{"compound": "the gas-phase abstraction SiH2Cl2 + OH → SiHCl2 + H2O", "method": "r2SCAN-D4//ωB97X-D3(BJ)", "enthalpy of reaction at 298 K [kJ mol⁻¹]": -114.2}
{"compound": "gas-phase reaction SEt2 → SHEt + C2H4", "method": "ωB97M(2)//PBE0-D3(BJ)", "remark": "not checked against measurements", "reaction enthalpy at 298 K [kJ mol⁻¹]": 93.5}
{"compound": "the gas-phase reaction CH3CHCHN(CH3)CH3 → CH3N(CH3)CHCHCH2 + H", "method": "ωB97M-V//PBE0-D3(BJ)", "remark": "not checked against measurements", "reaction enthalpy at 298 K [kJ mol⁻¹]": 351.4}
{"compound": "vapor-phase conversion of Pt(CH₃)₂(CO)₂ and AlCl₃ into Pt(CH₃)Cl(CO)₂ and Al(CH₃)Cl₂ by exchange of ligands", "method": "PW6B95-D3(BJ)//ωB97X-D3(BJ)", "remark": "not checked against measurements", "enthalpy of reaction at 298 K [kJ mol⁻¹]": 34.7}
{"compound": "the gas-phase reaction InI3 + NH3 → InI2(NH2) + HI", "method": "ωB97M-V//PBE0-D3(BJ)", "remark": "not checked against measurements", "reaction enthalpy at 298 K [kJ mol⁻¹]": 122.0, "reaction Gibbs energy, ΔrG, at T = 298 K and p = 1 bar [kJ mol⁻¹]": 117, "reaction Gibbs energy, ΔrG, at T = 500 K and p = 1 bar [kJ mol⁻¹]": 112, "reaction Gibbs energy, ΔrG, at T = 700 K and p = 1 bar [kJ mol⁻¹]": 106}
{"compound": "the gas-phase oxidative addition Ir(C2H4)Cp + HI → IrH(C2H4)CpI", "method": "r2SCAN-D4//ωB97X-D3(BJ)", "remark": "the same calculation in ωB97M-V missed its lab check on transition metals' reaction enthalpies", "enthalpy of reaction at 298 K [kJ mol⁻¹]": -233.5}
{"compound": "gas-phase protolytic ligand exchange between WCl₆ and HN(CH₃)₂ forming W(N(CH₃)₂)Cl₅ and HCl", "method": "PW6B95-D3(BJ)//ωB97X-D3(BJ)", "remark": "the same calculation in ωB97M-V missed its lab check on transition metals' reaction enthalpies", "enthalpy of reaction at 298 K [kJ mol⁻¹]": -35.6}
{"compound": "gas-phase reaction Y(MeCp)3 + NH3 → Y(MeCp)2(NH2) + MeCpH", "method": "CCSD(T)//PBE0-D3(BJ)", "remark": "not checked against measurements", "reaction enthalpy at 298 K [kJ mol⁻¹]": 80.2}
{"compound": "the gas-phase reaction RuOF4 → RuOF3 + F", "method": "r2SCAN+rVV10//PBE0-D3(BJ)", "remark": "not checked against measurements", "reaction enthalpy at 298 K [kJ mol⁻¹]": 331.8}
{"compound": "the gas-phase abstraction Ru(Me-amd)2(CO)2 + H → Ru(CH3NC(CH2)NCH3)(Me-amd)(CO)2 + H2", "system": "Me-amd: N,N'-dimethylacetamidinate", "method": "PW6B95-D3(BJ)//ωB97X-D3(BJ)", "remark": "the same calculation in ωB97M-V missed its lab check on transition metals' reaction enthalpies", "enthalpy of reaction at 298 K [kJ mol⁻¹]": -39.3}
{"compound": "vapor-phase conversion of ZrF₄ to Zr(N(CH₃)₂)F₃ by ligand exchange with SiH₃N(CH₃)₂ (byproduct SiH₃F)", "method": "ωB97M-V//ωB97X-D3(BJ)", "remark": "not checked against measurements", "enthalpy of reaction at 298 K [kJ mol⁻¹]": 24.3, "Gibbs free energy of reaction at 100 °C and 1 bar [kJ mol⁻¹]": 22.3, "Gibbs free energy of reaction at 200 °C and 1 bar [kJ mol⁻¹]": 22.5, "Gibbs free energy of reaction at 300 °C and 1 bar [kJ mol⁻¹]": 22.7, "Gibbs free energy of reaction at 400 °C and 1 bar [kJ mol⁻¹]": 23.1}
{"compound": "gas-phase insertion reaction of SiCl₂ with IrF₆ giving Ir(SiCl₂F)F₅", "method": "PBE0-D3(BJ)//ωB97X-D3(BJ)", "remark": "the same calculation in ωB97M-V missed its lab check on transition metals' reaction enthalpies; a species has a lower, rearranged form; strong spin-orbit coupling is left out", "enthalpy of reaction at 298 K [kJ mol⁻¹]": -317.9}
{"compound": "gas-phase reaction Se(NEt2)2 → Se(NHEt)(NEt2) + C2H4", "method": "ωB97M-V//PBE0-D3(BJ)", "remark": "not checked against measurements", "reaction enthalpy at 298 K [kJ mol⁻¹]": 78.2, "reaction Gibbs energy, ΔrG, at T = 298 K and p = 1 bar [kJ mol⁻¹]": 26, "reaction Gibbs energy, ΔrG, at T = 500 K and p = 1 bar [kJ mol⁻¹]": -10, "reaction Gibbs energy, ΔrG, at T = 700 K and p = 1 bar [kJ mol⁻¹]": -45}
{"compound": "gas-phase reaction CH3NHCHCH2 → CH3NH2 + C2H2", "method": "RPBE//PBE0-D3(BJ)", "remark": "not checked against measurements", "reaction enthalpy at 298 K [kJ mol⁻¹]": 149.4}
{"compound": "the gas-phase reaction ZnF2 → ZnF + F", "method": "r2SCAN+rVV10//PBE0-D3(BJ)", "reaction enthalpy at 298 K [kJ mol⁻¹]": 497.6}
{"compound": "gas-phase reaction SiH3Me → SiH2 + CH4", "method": "ωB97M(2)//PBE0-D3(BJ)", "reaction enthalpy at 298 K [kJ mol⁻¹]": 222.6}